Computed values

Compound	Space group	System	Method	Remark	Result
unbroken Si-N bond near the Si₃N₄-on-Si(001) interface	-	1.8 Å into the amorphous Si3N4 from interface 1, total charge 0, reaction: among the atoms of Si-N + H2O, a step that breaks Si-N and O-H and forms Si-O and N-H	RPBE	one path at one site in one model; not checked against measurements	reaction energy, ΔE -0.12 eV
interstitial Ni in amorphous Nb₂O₅	-	charge 0, mean over cells	r²SCAN	a learned potential made the glass; charge or spin leaves the guest in some cells; an electronic state is unsure	Bader charge of Ni in the initial state of the migration 0.73 e; total magnetic moment in the initial state of migration 0.0 μB; NN distance of Ni (initial state, IS, of the migration path) 1.91 Å; E_strain of the glass (initial state of migration) 1.32 eV
amorphous InGaZnO₄ surface model (OH coverage = 6.9 nm⁻²)	-	band of the O-H stretch of OH bonded to Ga (one mode per cell) at the reacting site before the step O-H* + O-SiMe2(NMe2)* → (O)2SiMe2* + HNMe2 (earlier: SiMe2(NMe2)2 binds at O-H and loses NMe2 as HNMe2), 1.2 nm² cell	PBEsol	not checked against measurements; one small patch, and a learned potential made the glass; rough, from few k-points	total in-plane IR intensity per cell (both components added) 76 km/mol
Cu (copper)	Fm-3m	(111) cleavage through a layer of substitutional Ag on Cu sites, 6.03 Ag per nm² or 1 per 3 primitive cells of the plane, neutral cell, cut between atomic planes 2.06 Å apart	r2SCAN+rVV10 on r2SCAN geometries	not checked against measurements	relaxed cleavage energy (sum over both faces) 3.20 J/m²
alpha-gallium nitride	-	(Nᵢ + Fe_Ga) complex, charge +1, spin 5/2, about C1 symmetry, nucleus: Ga with 4 N at 1.93 to 1.96 Å, 3.17 Å from the atom with the most spin	DD-PBE0 on HSE06 geometries	a state with opposed spins is lower; not HSE06's ground state	⁶⁹Ga nuclear quadrupole coupling eQV_zz/h 4.67 MHz; net unpaired spin inside the atomic Voronoi polyhedron 0.008 electrons
Pd2Si	P-62m	Os migration by the interstitial mechanism	optB86b-vdW on r2SCAN geometries	not checked against measurements	energy of the true interstitial relative to the lowest-energy configuration, in which it occupies a host site 0.27 eV
fluorinated bixbyite In2O3(111), with 3.4 bridging F per nm²	-	surface In atom (bonded to 4 O, and to F of the adsorbate; 1.2 Å below the adsorbate-free surface's top heavy atom) beside reacted MoF6 (split into F5MoO (with O from the slab, on In) and F (on In)), coverage 0.56 per nm²	HSE06 ΔSCF on r2SCAN+rVV10 geometries	its lab check passed, but had no case like this; other products may be lower	In 3d5/2 core-level shift with respect to the substrate line 0.46 eV
6-layer stack of BN in Ab Bc Ab Ca Ab Bc stacking	-	sites lettered from the bottom, anions in capitals	rev-vdW-DF2 with spin-orbit coupling	not checked against measurements	avg. ESP at layer 2 atoms minus avg. ESP at layer 1 atoms (bottom-up numbering) 157.1 mV; avg. ESP at layer 3 atoms minus avg. ESP at layer 2 atoms (bottom-up numbering) -133.9 mV; avg. ESP at layer 4 atoms minus avg. ESP at layer 3 atoms (bottom-up numbering) -136.7 mV; avg. ESP at layer 5 atoms minus avg. ESP at layer 4 atoms (bottom-up numbering) 134.8 mV; avg. ESP at layer 6 atoms minus avg. ESP at layer 5 atoms (bottom-up numbering) 108.0 mV
SiO₂(101) surface (α-cristobalite) bearing 4.9 OH/nm² as single silanols	-	reaction O-VO(OiPr)2* → O-VO(OH)(OiPr)* + MeCH=CH2 (alkene elimination; following O-H* + VO(OiPr)3 → O-VO(OiPr)2* + iPrOH; the grafted V is bonded to one O of the surface), 1.63 nm² cell	r2SCAN+rVV10	-	length of the newly formed O-H bond in the product 0.97 Å
reaction Co(iPr-dad)2* → Co(iPr-dad)* + iPr-dad* on Si-terminated CoSi2(111) precovered with 2.0 N(CH3)2 per nm²	-	1.49 nm² cell, iPr-dad: 1,4-diisopropyl-1,4-diazabutadiene	RPBE//rev-vdW-DF2	the barrier may be too high, as the path starts above the reactants' lowest state; DFT didn't follow the whole path; it binds differently on the clean surface	ETS(covered) − ETS(clean), both relative to the gas phase 3.66 eV
a free-standing (010) film of 6 cation layers cut from polar orthorhombic (Pca21) ZrO2	-	polar axis c, with 1 NH3 taken up on each face per 27 Å² cell	HSE06 on r2SCAN+rVV10 geometries	not checked against measurements; the bare film is only metastable; sensitive to the arrangement of H	ionisation potential shift relative to the clean slab (measured from the bulk valence band maximum, averaged over the two faces) -2.03 eV
Ga on Si's site near the interface of SiO2 on Si(001) (model 3)	-	1.6 Å into the amorphous SiO2 from interface 2, at a site bonded to 4 O	HISS	one site in one model; shallow levels aren't counted	stable charge state throughout the Si band gap -1 e